{"compound": "amorphous InGaZnO4 (cooled at 270 K/ps)", "system": "12 non-hydroxyl O atoms (those within 4 Å of the defect) at interstitial H (charge +1; as a hydroxyl; nearest metals Ga at 2.4 Å, Zn at 2.6 Å, Ga at 2.6 Å, In at 2.7 Å and In at 2.7 Å)", "method": "DFT-r2SCAN", "remark": "not checked against measurements; a learned potential made the glass; without the cell's charged background, about 0.2 eV higher per unit of positive charge", "mean initial-state O 1s binding-energy shift (relative to the same atoms without the defect) [eV]": 0.11}